Computed values

We ran rev-vdW-DF2 on Ta(N(CH3)2)2(NH) adsorbed on N-terminated ε-TaN(10-11) and found that its shortest bond from adsorbate Ta to surface N is 2.14 Å, its shortest bond from adsorbate Ta to surface Ta is 2.77 Å, its shortest bond from adsorbate N to surface Ta is 2.17 Å, its longest Ta-N bond length within the adsorbate is 2.18 Å and its longest C-N bond length within the adsorbate is 1.48 Å.